First-principles data

Crystal	Space group	Case	Method	Remark	Result
Ru2LaP2	I4/mmm	(101)-oriented surface, film 3.8 angstroms in thickness	DFT-r2SCAN	-	N(E) within ~0.2 eV of EF 0.986 states/eV per atom
ScPt2In	-	(110) film, about 7 Å thick, with Sn for the outermost In	DFT (LDA)	doubtful	N(E) within ~0.2 eV of EF 0.469 states/eV per atom
Nb8Ir	Fmmm	(010) surface, 9.7 Å film	DFT-HSE06	-	N(E) within ~0.2 eV of EF 0.708 states/eV per atom
Si2Te	Cmcm	two-dimensional crystal, 1 ML	r2SCAN+rVV10	-	N(E) within ~0.2 eV of EF 0.069 states/eV per atom
Al6Cu2AgNi	Cm	(010)-oriented surface, film 6.2 angstroms in thickness	optPBE-vdW	doubtful	N(E) within ~0.2 eV of EF 0.333 states/eV per atom
Al2Ga2Co3	R-3m	(0001)-oriented surface, film 12.8 angstroms in thickness	DFT-r2SCAN	-	N(E) within ~0.2 eV of EF 0.738 states/eV per atom
Pd12W	Im-3	(001)-oriented surface, film 3.7 angstroms in thickness	vdW-DF3-opt2	-	N(E) within ~0.2 eV of EF 1.319 states/eV per atom
LaPtPdIn	P-6m2	(11-20) surface, 6.9 Å film	DFT-PBEsol	-	N(E) within ~0.2 eV of EF 0.592 states/eV per atom
Au4ZrSc5	P4/mmm	-	mBEEF	-	N(E) within ~0.2 eV of EF 0.759 states/eV per atom
Au5Pd4	I4/mmm	(100)-oriented surface, film 17.0 angstroms in thickness	HSE03	-	N(E) within ~0.2 eV of EF 0.344 states/eV per atom
SnZn2Au8	C2/m	(100)-oriented surface, film 7.1 angstroms in thickness	DFT-PBEsol	-	N(E) within ~0.2 eV of EF 0.279 states/eV per atom
Sc2MgO	R3m	(11-20)-oriented surface, film 6.4 angstroms in thickness	DFT (LDA)	-	N(E) within ~0.2 eV of EF 0.909 states/eV per atom
CrGeO4	I4_1md	(100)-oriented surface, film 9.3 angstroms in thickness	DFT-r2SCAN	-	N(E) within ~0.2 eV of EF 0.204 states/eV per atom; spin polarisation in the vicinity of the Fermi level 100 %; largest single-site spin moment (m_max) 2.264 Bohr magnetons
Hf3Ir2RhAl3	P-62m	(10-10) surface, 12.4 Å film	DFT-HSE06	-	N(E) within ~0.2 eV of EF 0.469 states/eV per atom
InZrSc2	I4/mmm	(100)-oriented surface, film 8.8 angstroms in thickness	BEEF-vdW	-	N(E) within ~0.2 eV of EF 1.788 states/eV per atom
iron dinitride	Pnnm	(010)-oriented surface, film 11.4 angstroms in thickness	DFT-r2SCAN	-	N(E) within ~0.2 eV of EF 0.440 states/eV per atom
Al4CuMo	P4/mmm	(101)-oriented surface, film 16.9 angstroms in thickness	HISS	-	N(E) within ~0.2 eV of EF 0.432 states/eV per atom
Ir4RuY5	P4/mmm	-	GAM	doubtful	N(E) within ~0.2 eV of EF 0.453 states/eV per atom
CaCo4As2	P42/mnm	(100) surface, 14.4 Å film	HISS	-	N(E) within ~0.2 eV of EF 0.161 states/eV per atom; spin polarisation in the vicinity of the Fermi level -17.95 %
GaZn3Ba	I4mm	-	DFT-r2SCAN	-	N(E) within ~0.2 eV of EF 0.525 states/eV per atom
Mo2W2Nb3	R-3m	-	r2SCAN+SOC	-	N(E) within ~0.2 eV of EF 0.525 states/eV per atom
Bi2SbTe	R-3m	(10-10)-oriented surface, film 8.0 angstroms in thickness	SOGGA	doubtful	N(E) within ~0.2 eV of EF 0.487 states/eV per atom
CoB	I41/amd	(110) surface, 5.2 Å film	r2SCAN+rVV10	-	N(E) within ~0.2 eV of EF 0.621 states/eV per atom
Y2Ni2Sn	Immm	(010) surface, 8.3 Å film	DFT-PBEsol	-	N(E) within ~0.2 eV of EF 0.833 states/eV per atom
Rh3Ir	Pmmm	(110)-oriented surface, film 10.9 angstroms in thickness	WC	doubtful	N(E) within ~0.2 eV of EF 1.377 states/eV per atom
GaCoY	P-62m	-	HSE12s	-	N(E) within ~0.2 eV of EF 0.584 states/eV per atom
Y2La3	R-3m	(10-11)-oriented surface, film 9.3 angstroms in thickness	HSEsol	-	N(E) within ~0.2 eV of EF 1.297 states/eV per atom
Al2PdTi3	Cmmm	(100)-oriented surface, film 5.7 angstroms in thickness	HLE17	-	N(E) within ~0.2 eV of EF 1.358 states/eV per atom
AlZn2PdY4	-	slab model of the (10-10) surface, roughly 7 Å in thickness, corresponding to a {211} face of the cubic parent	DFT-r2SCAN	-	N(E) within ~0.2 eV of EF 0.809 states/eV per atom
ordered Ta0.5Nb0.5W	Fm-3m	(110)-oriented surface, film 11.3 angstroms in thickness	r2SCAN+SOC	-	N(E) within ~0.2 eV of EF 0.783 states/eV per atom
RhBaTeO6	-	slab model of the (11-20) surface, thickness ≈ 8 Å, indices referred to the ordered cell, S substituted for the outermost O	DFT-HSE06	-	N(E) within ~0.2 eV of EF 0.200 states/eV per atom; spin polarisation in the vicinity of the Fermi level 100 %; largest single-site spin moment (m_max) 0.264 Bohr magnetons
Zn3Mo	Pm-3m	(111)-oriented surface, film 11.0 angstroms in thickness	MS1	-	N(E) within ~0.2 eV of EF 0.530 states/eV per atom